DFT results

Cd3Zn3S5Se (space group P3m1), neutral Cd vacancy (site 2 of 3), 36-atom cell by GGA-PBEsol (remark: doubtful: the moment doesn't fit the electron count, so bands are partly filled on this k-mesh) => total spin moment per cell 0.587 μ_B, largest local spin magnetic moment μ_spin 0.077 μ_B
SnSi5N8 (space group Pm), O substituting for N (site 4 of 8), 4.17% O by GGA-PBEsol => total spin moment per cell 1 μ_B, largest local spin magnetic moment μ_spin 0.242 μ_B
HfSnS4 (space group P-3m1), As replacing S (next to 3 Hf), on 1 of 16 sublattice sites by PBE+D3(BJ) (remark: doubtful) => total spin moment per cell 0.342 μ_B, largest local spin magnetic moment μ_spin 0.079 μ_B
CsMnI3 (space group P63/mmc), neutral I vacancy, 30-atom cell by GGA-PBEsol (remark: doubtful) => total spin moment per cell 0.001 μ_B, largest local spin magnetic moment μ_spin 4.503 μ_B
InBF4 (indium(I) tetrafluoroborate) (space group Pnma), Se replacing F (site 3 of 3), on 1 of 16 sublattice sites by r²SCAN (remark: doubtful) => total spin moment per cell 0.500 μ_B, largest local spin magnetic moment μ_spin 0.186 μ_B
CrFeO3 (space group R-3), neutral Fe-on-Cr antisite, 40-atom cell by PBEsol+U => total spin moment per cell 14 μ_B, largest local spin magnetic moment μ_spin 3.836 μ_B
W2Mo2S7Te (space group P3m1), Sb replacing W (next to 6 S), on 1 of 6 sublattice sites by PBE+D3(BJ) (remark: doubtful) => total spin moment per cell 0.099 μ_B, largest local spin magnetic moment μ_spin 0.031 μ_B
SnGe3Si8 (space group P3m1), neutral Ge vacancy (site 2 of 3), cell size N_atoms = 36 by GGA-PBE (remark: doubtful) => total spin moment per cell 0.210 μ_B, largest local spin magnetic moment μ_spin 0.017 μ_B